First-principles data

## Hf₃ZrRh₂ in P4mm
r2SCAN results
number of 5d electrons per hafnium atom in filled states: 3.0
centroid of the occupied Hf 5d PDOS (E_F = 0): -1.99 eV
number of 4d electrons per zirconium atom in filled states: 3.1
centroid of the occupied Zr 4d PDOS (E_F = 0): -1.84 eV
number of 4d electrons per rhodium atom in filled states: 8.3
centroid of the occupied Rh 4d PDOS (E_F = 0): -3.13 eV

## Mn₃OF₈ in Cc
r²SCAN+U results
number of 3d electrons per manganese atom in filled states: 4.7
centre of gravity of the occupied Mn 3d states with respect to the top of the valence band: -3.96 eV
number of 2p electrons per oxygen atom in filled states: 4.8
centre of gravity of the occupied O 2p states with respect to the top of the valence band: -2.32 eV
number of 2p electrons per fluorine atom in filled states: 5.6
centre of gravity of the occupied F 2p states with respect to the top of the valence band: -4.03 eV

## HfMnFe₄ in F4̄3m
r2SCAN results
number of 5d electrons per hafnium atom in filled states: 3.3
centroid of the occupied Hf 5d PDOS (E_F = 0): -1.99 eV
number of 3d electrons per manganese atom in filled states: 5.7
centroid of the occupied Mn 3d PDOS (E_F = 0): -1.90 eV
number of 3d electrons per iron atom in filled states: 6.8
centroid of the occupied Fe 3d PDOS (E_F = 0): -1.98 eV

## LaRh in Pnma
r2SCAN results
number of 5d electrons per lanthanum atom in filled states: 2.1
centroid of the occupied La 5d PDOS (E_F = 0): -2.12 eV
number of 4f electrons per lanthanum atom in filled states: 0.2
centroid of the occupied La 4f PDOS (E_F = 0): -1.71 eV
number of 4d electrons per rhodium atom in filled states: 8.4
centroid of the occupied Rh 4d PDOS (E_F = 0): -2.10 eV

## Zr₄CuSi in P4/mcc
r2SCAN results
number of 4d electrons per zirconium atom in filled states: 3.1
centroid of the occupied Zr 4d PDOS (E_F = 0): -1.42 eV
number of 3d electrons per copper atom in filled states: 9.6
centroid of the occupied Cu 3d PDOS (E_F = 0): -3.47 eV
number of 3p electrons per silicon atom in filled states: 3.0
centroid of the occupied Si 3p PDOS (E_F = 0): -2.94 eV

## NiPtZn₆ in Fmmm
r2SCAN results
number of 3d electrons per nickel atom in filled states: 9.1
centroid of the occupied Ni 3d PDOS (E_F = 0): -1.66 eV
number of 5d electrons per platinum atom in filled states: 9.4
centroid of the occupied Pt 5d PDOS (E_F = 0): -3.78 eV
number of 3d electrons per zinc atom in filled states: 10
centroid of the occupied Zn 3d PDOS (E_F = 0): -7.83 eV

## Sc₂IrGa₂ in P4/mbm
r2SCAN results
number of 3d electrons per scandium atom in filled states: 1.8
centroid of the occupied Sc 3d PDOS (E_F = 0): -1.85 eV
number of 5d electrons per iridium atom in filled states: 8.0
centroid of the occupied Ir 5d PDOS (E_F = 0): -2.35 eV
number of 4s electrons per gallium atom in filled states: 1.1
centroid of the occupied Ga 4s PDOS (E_F = 0): -6.77 eV

## MgIrPdSn in F4̄3m
r2SCAN results
number of 5d electrons per iridium atom in filled states: 8.5
centroid of the occupied Ir 5d PDOS (E_F = 0): -2.74 eV
number of 4d electrons per palladium atom in filled states: 9.5
centroid of the occupied Pd 4d PDOS (E_F = 0): -3.63 eV
number of 5s electrons per tin atom in filled states: 1.4
centroid of the occupied Sn 5s PDOS (E_F = 0): -8.86 eV

## Cs2PaI5F in I4mm
r²SCAN+rVV10 results
number of 5p electrons per iodine atom in filled states: 5.4
centre of gravity of the occupied I 5p states with respect to the top of the valence band: -2.89 eV
number of 2p electrons per fluorine atom in filled states: 5.3
centre of gravity of the occupied F 2p states with respect to the top of the valence band: -6.38 eV

## Zr₂V₃Ni in R3̄m
r2SCAN results
number of 4d electrons per zirconium atom in filled states: 3.2
centroid of the occupied Zr 4d PDOS (E_F = 0): -1.63 eV
number of 3d electrons per vanadium atom in filled states: 4.0
centroid of the occupied V 3d PDOS (E_F = 0): -1.34 eV
number of 3d electrons per nickel atom in filled states: 8.7
centroid of the occupied Ni 3d PDOS (E_F = 0): -2.46 eV

## C₆H₁₆N₂O₁₀Te₂V₂ in P1̄
r²SCAN+rVV10 results
number of 2p electrons per carbon atom in filled states: 3.0
centre of gravity of the occupied C 2p states with respect to the top of the valence band: -4.39 eV
number of 2p electrons per oxygen atom in filled states: 4.9
centre of gravity of the occupied O 2p states with respect to the top of the valence band: -2.23 eV
number of 5s electrons per tellurium atom in filled states: 1.4
centre of gravity of the occupied Te 5s states with respect to the top of the valence band: -7.53 eV

## Fr₂HgF₄ in I4/mmm
r2SCAN results
number of 5d electrons per mercury atom in filled states: 9.9
centre of gravity of the occupied Hg 5d states with respect to the top of the valence band: -4.18 eV
number of 2p electrons per fluorine atom in filled states: 5.8
centre of gravity of the occupied F 2p states with respect to the top of the valence band: -2.24 eV

## K₂CuH₂F₈ in P2₁/c
r2SCAN results
number of 3p electrons per potassium atom in filled states: 6.0
centre of gravity of the occupied K 3p states with respect to the top of the valence band: -9.22 eV
number of 3d electrons per copper atom in filled states: 8.5
centre of gravity of the occupied Cu 3d states with respect to the top of the valence band: -4.06 eV
number of 1s electrons per hydrogen atom in filled states: 0.3
centre of gravity of the occupied H 1s states with respect to the top of the valence band: -5.47 eV

## HfZrRu2 in P4/mmm
r2SCAN results
number of 5d electrons per hafnium atom in filled states: 2.8
centroid of the occupied Hf 5d PDOS (E_F = 0): -3.02 eV
number of 4d electrons per zirconium atom in filled states: 2.9
centroid of the occupied Zr 4d PDOS (E_F = 0): -3.07 eV
number of 4d electrons per ruthenium atom in filled states: 7.4
centroid of the occupied Ru 4d PDOS (E_F = 0): -2.87 eV

## Sc6Sn2BiTe3 in C2/m
r²SCAN+rVV10 results
number of 3d electrons per scandium atom in filled states: 1.8
centroid of the occupied Sc 3d PDOS (E_F = 0): -2.42 eV
number of 5s electrons per tin atom in filled states: 1.5
centroid of the occupied Sn 5s PDOS (E_F = 0): -7.58 eV
number of 5p electrons per tin atom in filled states: 3.4
centroid of the occupied Sn 5p PDOS (E_F = 0): -1.97 eV

## Ag₂ZnGa₆ in C2/m
r2SCAN results
number of 4p electrons per gallium atom in filled states: 2.1
centroid of the occupied Ga 4p PDOS (E_F = 0): -4.09 eV